Calculated properties

We ran r2SCAN+U+rVV10 on Tl3Fe2I8 (P1) and found that its volume is 40.0 Å³/atom.
When Cs3Pb4Cl12 (Im-3) is calculated with r2SCAN+rVV10, the electrons per atom (filled shells, Cs 5p) is 6.0, the band centre from the Fermi level (filled shells, Cs 5p) is -7.07 eV, the electrons per atom (filled shells, Pb 6s) is 1.9, the band centre from the Fermi level (filled shells, Pb 6s) is -6.32 eV, the electrons per atom (filled shells, Pb 6p) is 1.3 and the electrons per atom (filled shells, Cl 3p) is 5.5.
When monoclinic Sc2Au4Zn3 (C2/m, No. 12) is calculated with r2SCAN, the states at Fermi level with spin-orbit coupling is 0.45 per eV per atom.
When hexagonal CaLaIn (P6_3/mmc, No. 194) is calculated with r2SCAN, the field gradient Vzz (Ca) is -0.15 ×10²¹ V/m², the field gradient's asymmetry (Ca) is 0.00, the quadrupole coupling size (Ca) is 0.145 MHz, the highest NQR line (Ca) is 0.031 MHz, the field gradient Vzz (La) is -5.43 ×10²¹ V/m² and the field gradient's asymmetry (La) is 0.00.
We ran r2SCAN on orthorhombic Pt2SnBi (Pmmn, No. 59) and found that its interband ε2 (0.5 eV) is 67, its interband ε2 (0.75 eV) is 58, its interband ε2 (1 eV) is 46, its interband ε2 (1.25 eV) is 48, its interband ε2 (1.5 eV) is 36 and its interband ε2 (2 eV) is 20.
When SrPuCl6 (R-3) is calculated with r2SCAN+U, the field gradient Vzz (Sr) is -0.45 ×10²¹ V/m², the field gradient's asymmetry (Sr) is 0.00, the quadrupole coupling size (Sr) is 3.34 MHz, the highest NQR line (Sr) is 0.557 MHz, the field gradient Vzz (Cl) is 6.51 ×10²¹ V/m² and the field gradient's asymmetry (Cl) is 0.24.
We ran r2SCAN on orthorhombic SrPtAl4 (Cmcm, No. 63) and found that its energy of formation is -0.62 eV/atom.
When monoclinic MnPS4 (C2/m, No. 12) is calculated with r2SCAN+rVV10, the nearest neighbours (P–S) is 2.26 Å and the nearest neighbours (Mn–S) is 2.29 Å.
We ran r2SCAN on ScRh2In (Fm-3m) and found that its electrons per atom (filled shells, Sc 3d) is 1.7, its band centre from the Fermi level (filled shells, Sc 3d) is -2.78 eV, its electrons per atom (filled shells, Rh 4d) is 8.4, its band centre from the Fermi level (filled shells, Rh 4d) is -2.75 eV, its electrons per atom (filled shells, In 5s) is 1.1 and its band centre from the Fermi level (filled shells, In 5s) is -6.70 eV.
When CoV2Te6 (C2/m) is calculated with r2SCAN+rVV10, the states at the Fermi level per eV per atom of its element (Co 3d) is 0.44, the states at the Fermi level per eV per atom of its element (V 3d) is 0.95, the states at the Fermi level per eV per atom of its element (Te 5s) is 0.008 and the states at the Fermi level per eV per atom of its element (Te 5p) is 0.32.
When orthorhombic Ca5Si2As6 (Pbam, No. 55) is calculated with r2SCAN, the mean Bader basin volume (Ca) is 14.1 Å³, the mean Bader basin volume (Si) is 15.2 Å³ and the mean Bader basin volume (As) is 34.6 Å³.
When orthorhombic RbLaCdSe3 (Cmcm, No. 63) is calculated with r2SCAN+rVV10, the band centre from the valence band top (filled shells, Cd 4d) is -7.87 eV, the electrons per atom (filled shells, Se 4p) is 4.9 and the band centre from the valence band top (filled shells, Se 4p) is -1.30 eV.